First-principles data

[RS-DDH] B4 MgSe, under biaxial strain of +1% in the (0001) plane: theoretical smallest direct gap = 4.120 eV; vs experiment: unstrained MgSe (zinc blende, F-43m): band gap = 4.05 eV (300 K)